## gas-phase dissociation HfMeCl3⁺ → HfCl3 + CH3⁺
ωB97M-V//ωB97X-D3(BJ) results
remark: not checked against measurements
0 K dissociation energy: 3.32 eV